{"compound": "TaNbNi4Cu2", "space_group": "Pmm2, no. 25", "method": "PET-OMat-S (machine-learned potential)", "mixing energy relative to NbNi2Cu and TaNi2Cu in the Pmmn structure [meV/atom]": 0.201}